First-principles data

## AsK4PZn (R3m, no. 160)
DFT (PBEsol) results
conduction-band effective mass: 0.25 m_0